DFT results

Formula; Space group; Case; Functional; Result
natisite-type Na₂TiGeO₅(101) slab; -; terminated by half a plane of Na over 2 O, from the bulk band edges; HSE06 hybrid DFT; ionization potential 6.66 eV
SrCaZnSb₂(100) slab; #36; terminated by SrCaZnSb₂ over SrCaZnSb₂, from the bulk band edges; HSE06 hybrid DFT; ionization potential 3.77 eV
GaGeO₃; #162; substitutional N impurity at the O site (N_O); r²SCAN with HSE06 band edges; emission width at 300 K (hole capture at charge -1) 0.60 eV
BAs; #216; Sbᵢ migration, zinc-blende, singly positive; r2SCAN meta-GGA; migration barrier (in all three dimensions) 3.23 eV
Co₄B₆O₁₃(110) slab; #217; terminated by half a plane of B over 2 O, from the bulk band edges; HSE06 hybrid DFT; ionization potential 7.83 eV
RbAuUSe₃(130) slab; #63; terminated by Au over Rb; r²SCAN+rVV10; surface energy 0.47 J/m²
SnSbSe₄; #10; -; r²SCAN+rVV10; "layer thickness between outermost nuclei 3.24 Å; layer spacing in the crystal 6.25 Å; shortest contact between layers 3.67 Å"
BiCuPtS3; P212121; (010) surface, ending in BiCuPtS3 over BiCuPtS3; r2SCAN meta-GGA; surface energy 0.72 J/m²